Computed values

Task: estimate the RPBE//rev-vdW-DF2 result for the elementary step cyclo[C(CHCH2)CCCHCH]* → cyclo[C(CHCH)CCCHCH]* + H* on the Ru(10-15) surface (remark: not checked against measurements).
Answer: ΔEr (each adsorbed species calculated separately) 0.18 eV

Task: estimate the r2SCAN+rVV10 result for a Cu atom (in C10H14CuO4; bonded to O and C, and to 3 Mo of the surface) of the adsorbed product of the step Cu(acac)2 → Cu(acac)* + acac* on clean Mo(110) (adsorbate coverage of 0.89 per nm²) (remark: the product may have lower forms).
Answer: bond distance R(Cu–O) 2.07 angstrom, bond distance R(Cu–C) 2.09 angstrom, d_min(Cu_ads–Mo_surf) 2.59 angstrom, longest Cu–Mo(surf) bond length 2.70 angstrom and vertical offset Δz from the highest non-H atom of the pre-adsorption surface 2.0 angstrom

Task: estimate the ωB97M-V//ωB97X-D3(BJ) result for the gas-phase dissociation ClO2F⁻ (much stretched) → ClO2 + F⁻ (remark: not checked against measurements).
Answer: 0 K dissociation energy 1.10 eV

Q: What does DD-r2SCAN give for Os on Si's site in α-quartz SiO2 (P3221) (net spin 1 μB at charge +1 and 0 μB at charge 0) (remark: the spin is unsure; such values missed their lab check)?
A: The emission FWHM at 0 K for electron capture in charge state +1 is 0.57 eV and the emission bandwidth at 0 K for hole capture by a center of charge 0 is 0.59 eV.